Task: estimate the PET-OMat-S (machine-learned potential) result for tetragonal strontium scandium sulfide SrScS₂ in P4/mmm.
Answer: energy relative to the R-3m order 150.5 meV/atom

Task: estimate the HSE06 result for orthorhombic lanthanum thallium sulfide LaTlS₂ in Imma (remark: doubtful: it includes the strain energy of another functional's geometry).
Answer: energy relative to the R-3m order 129.8 meV/atom

Task: estimate the r2SCAN50 result for monoclinic ordered Hf₀.₇₅Zr₀.₂₅S₂ in C2/m (remark: doubtful: it includes the strain energy of another functional's geometry).
Answer: energy relative to the R-3m order 0.040 meV/atom

Q: What does SOGGA give for rhombohedral cadmium tin selenide CdSn₃Se₄ in R3̄m (R3m-type order, 12% pairs of dissimilar atoms) (remark: doubtful: it includes the strain energy of another functional's geometry)?
A: The energy relative to the R-3m order is -7.442 meV/atom.

Q: What does AM05 give for monoclinic ordered Hf₁.₅Zr₀.₅C in C2/m (remark: doubtful: it includes the strain energy of another functional's geometry)?
A: The energy relative to the R-3m order is 0.111 meV/atom.

Q: What does r2SCAN give for monoclinic sodium terbium oxide NaTbO₂ in C2/m (P2/m-type order, 50% pairs of dissimilar atoms) (remark: doubtful: it includes the strain energy of another functional's geometry)?
A: The energy relative to the R-3m order is -0.010 meV/atom.

Q: What does EAM (force field) give for cubic Pd-Au compound PdAu in Fd3̄m?
A: The energy relative to the R-3m order is 0.148 meV/atom.

Q: What does TPSSh give for tetragonal ordered Sn₀.₅Ge₀.₅Se in P4/mmm (remark: doubtful: it includes the strain energy of another functional's geometry)?
A: The energy relative to the R-3m order is 11.27 meV/atom.

Q: What does RPA@r2SCAN give for tetragonal Y₂SbTe in P4/mmm?
A: The energy relative to the R-3m order is -5.984 meV/atom.

Task: estimate the LDA result for tetragonal gold tin antimonide Au₂SnSb in P4/mmm (remark: doubtful: it includes the strain energy of another functional's geometry).
Answer: energy relative to the R-3m order 1.856 meV/atom

Q: What does rev-vdW-DF2 give for monoclinic ordered NiTe₀.₅Se₁.₅ in Pm (remark: doubtful: the cells may differ in a second way, such as a distortion that only some of them made, so their differences needn't come from the stated change)?
A: The energy relative to the R-3m order is -43.03 meV/atom.

Task: estimate the MS-B86bl result for rhombohedral lead tin cadmium telluride Pb₂SnCdTe₄ in R3m (R3m-type order, 20% pairs of dissimilar atoms) (remark: doubtful: it includes the strain energy of another functional's geometry).
Answer: energy relative to the R-3m order 1.733 meV/atom

Task: estimate the RPA@r2SCAN result for rhombohedral calcium zirconium nitride CaZrN₂ in R3̄m (P2/m-type order, 50% pairs of dissimilar atoms).
Answer: energy relative to the R-3m order 0.028 meV/atom

Task: estimate the MACE-MPA-0 (machine-learned potential) result for rhombohedral calcium bismuth iodide Ca₂BiI in R3̄m (P2/m-type order, 50% pairs of dissimilar atoms).
Answer: energy relative to the R-3m order 0.002 meV/atom

Task: estimate the SevenNet-0 (machine-learned potential) result for monoclinic Ir-Co-Pd-Ga compound IrCo₂PdGa₄ in C2 (remark: doubtful: the cells may differ in a second way, such as a distortion that only some of them made, so their differences needn't come from the stated change).
Answer: energy relative to the R-3m order -0.221 meV/atom

Task: estimate the optPBE-vdW result for orthorhombic ordered ScAs₀.₅Sb₀.₅ in Imma (remark: doubtful: it includes the strain energy of another functional's geometry).
Answer: energy relative to the R-3m order 23.20 meV/atom

Task: estimate the r2SCAN result for HfTi2Cr2N5 in R3m (R3m order with 30% unlike pairs) (remark: not the ground state; doubtful).
Answer: energy relative to the R-3m order 3.460 meV/atom

Task: estimate the AM05 result for cubic Ti-Ag compound TiAg in Fd3̄m (remark: doubtful: it includes the strain energy of another functional's geometry).
Answer: energy relative to the R-3m order 124.7 meV/atom

Q: What does HISS give for orthorhombic strontium bismuth iodide Sr₂BiI in Imma (remark: doubtful: it includes the strain energy of another functional's geometry)?
A: The energy relative to the R-3m order is 36.91 meV/atom.

Q: What does PBEsol give for rhombohedral PbMgSSe in R3m (R3m-type order, 25% pairs of dissimilar atoms)?
A: The energy relative to the R-3m order is 1.662 meV/atom.

Q: What does LDA give for tetragonal CaGeTe₂ in P4/mmm (remark: doubtful: it includes the strain energy of another functional's geometry)?
A: The energy relative to the R-3m order is -20.58 meV/atom.

Q: What does WC give for orthorhombic yttrium bismuth telluride Y₂BiTe in Imma (remark: doubtful: it includes the strain energy of another functional's geometry)?
A: The energy relative to the R-3m order is -2.796 meV/atom.

Task: estimate the r2SCAN result for rhombohedral lanthanum lutetium phosphide LaLuP₂ in R3̄m (P2/m-type order, 50% pairs of dissimilar atoms).
Answer: energy relative to the R-3m order 0.003 meV/atom

Task: estimate the PBEsol result for cubic ordered LaP₀.₅As₀.₅ in Fd3̄m.
Answer: energy relative to the R-3m order 0.003 meV/atom

Q: What does LDA give for orthorhombic barium palladium sulfide Ba₂PdS in Imma (remark: doubtful: it includes the strain energy of another functional's geometry)?
A: The energy relative to the R-3m order is -10.29 meV/atom.

Task: estimate the HSEsol+SOC result for ThBi in Imma (remark: doubtful: it includes the strain energy of another functional's geometry).
Answer: energy relative to the R-3m order -41.99 meV/atom

Q: What does MS-B86bl give for cubic scandium zirconium phosphide ScZrP₂ in Fd3̄m (remark: doubtful: it includes the strain energy of another functional's geometry)?
A: The energy relative to the R-3m order is 0.030 meV/atom.

Q: What does WC give for monoclinic La-Ag-Zn-Al compound La₄AgZn₂Al in C2/m (ordered C2/m structure) (remark: doubtful: it includes the strain energy of another functional's geometry)?
A: The energy relative to the R-3m order is 0.615 meV/atom.

Task: estimate the RPA@r2SCAN result for tetragonal ordered LaAs₀.₅Sb₀.₅ in P4/mmm (remark: doubtful: it includes the strain energy of another functional's geometry).
Answer: energy relative to the R-3m order 26.02 meV/atom

Q: What does TM give for tetragonal yttrium titanium nitride Y₅Ti₃N₈ in I4/mmm (C2/m-type order, 58% pairs of dissimilar atoms) (remark: doubtful: it includes the strain energy of another functional's geometry)?
A: The energy relative to the R-3m order is 70.89 meV/atom.

Task: estimate the PBEsol result for rhombohedral Cs₄AsI in R3̄m (P2/m-type order, 50% pairs of dissimilar atoms).
Answer: energy relative to the R-3m order 0.003 meV/atom

Q: What does PET-MAD-S 1.6 (machine-learned potential) give for tetragonal InGeTe₂ in P4/mmm?
A: The energy relative to the R-3m order is 3.411 meV/atom.